We ran r2SCAN+rVV10 on a Pt interstitial defect in hexagonal cadmium sulfide and found that its distance between Pt and its nearest neighbor S in the +2 charge state is 2.43 angstrom.

When a Pt interstitial defect in zinc blende ZnS is calculated with hybrid DFT (HSE06), the distance between Pt and its nearest neighbor S in the +2 charge state is 2.43 angstrom, the distance between Pt and its nearest neighbor S in the +1 charge state is 2.22 angstrom and the distance between Pt and its nearest neighbor S in the 0 charge state is 2.27 angstrom.

When a Pt interstitial defect in rock salt lead sulfide is calculated with r2SCAN+rVV10, the distance between Pt and its nearest neighbor S in the 0 charge state is 2.31 angstrom.